Calculated properties

HSE06@PBE gives a sheet of Sn4Se5S3 (Cm) (1 layer) (remark: doubtful) an ionisation energy of 6.6 eV.
PBE predicts that MoWO6 (Cmm2) (remark: doubtful: it includes the strain energy of another functional's geometry) has a formation energy of -2.1 eV/atom.
PBEsol0 predicts that Pb substituting for In (next to 1 As and 3 P) in In2AlPAs2 (P3m1) (1 in 8) (remark: doubtful: the step to a band edge, which was taken from another method's bands, may not hold here) has a computed energy gap between occupied and unoccupied states of 0.000 eV.
EAM (force field) gives AlCuCo2 (C2/c) (remark: without LO-TO splitting) an ω_max(Γ) of 352 cm-1.
PBEsol predicts that NbHf2VO8 (I-4) has a magnetization M of 0.2 μB per atom.
PBE gives NbTaN2 (Amm2) a lowest zone-center optical phonon frequency (negative if imaginary) of 167.3 cm-1.
PBEsol gives a (0001)-oriented film of SiO2 (silicon dioxide) (ca. 9 Å thick) an ionisation energy of 8.4 eV.
r2SCAN gives the (110) surface of RuO2 (Pa-3) (6.8 Å film) a surface energy per unit area of 1.9 J/m^2.
PBEsol predicts that Cu2Co(110) surface (I4/mmm) (film thickness 6.9 Å) has an average nearest-neighbor distance of 2.392 Å, a distance between the top and bottom atomic planes of the slab of 5.229 Å and a shortest interatomic distance of 2.294 Å.
WC predicts that the (11-20) face of YAlO3 (yttrium orthoaluminate) (R-3c) (film thickness 5.3 Å) (remark: doubtful: it includes the strain energy of another functional's geometry) has a surface energy per unit area of 1.5 J/m^2.
HSE06 predicts that a two-dimensional crystal of W3S5Se (Cm) (2L) (remark: doubtful) has an electron affinity χ of 3.4 eV.
r2SCAN predicts that Ga2Al2NAs3 (C2) has a conduction-band effective mass of 0.11 m0.